First-principles data

At the transition-state theory on HSE06-D3(BJ)//r2SCAN+rVV10 level, HfCl4 adsorbed on a full inhibitor layer of CF3COOH (bound by CF3COOH + OH* → C2O2F3* + H2O; 3.4 per nm²) on OH-terminated amorphous SiO<sub>2</sub> (4.1 OH nm⁻²) (slab cell with a surface area of 1.45 nm²) (remark: not checked against measurements; one patch of a glass that a learned potential made; the slab has a lower form; with estimated vibrations) shows an Arrhenius desorption activation energy of the intact molecule at 250 °C of 0.62 eV, a decadic logarithm of the molecular desorption rate constant in s⁻¹ at 150 °C of 10.5, a decadic logarithm of the molecular desorption rate constant in s⁻¹ at 250 °C of 11.9 and a decadic logarithm of the molecular desorption rate constant in s⁻¹ at 350 °C of 12.8.